Calculations on AgPdF6 (P-1) (at 300 K) with r2SCAN yield a cutoff frequency for 50% of the phonon heat transport in 100 nm grains of 47 cm⁻¹ and a cutoff frequency for 90% of the phonon heat transport in 100 nm grains of 124 cm⁻¹. With r2SCAN+rVV10, we obtain for YOCl (R-3m) (at 600 K) a cutoff frequency for 50% of the phonon heat transport in 100 nm grains of 95 cm⁻¹ and a cutoff frequency for 90% of the phonon heat transport in 100 nm grains of 174 cm⁻¹. With r2SCAN+rVV10, we obtain for 3R-molybdenum disulphide a specific isochoric heat capacity cv at T = 298 K of 0.390 J/g·K. With r2SCAN, we obtain for Au2Y (I4/mmm, #139) an average vibrational frequency of the yttrium atoms of 152 cm⁻¹ and an average vibrational frequency of the gold atoms of 73 cm⁻¹.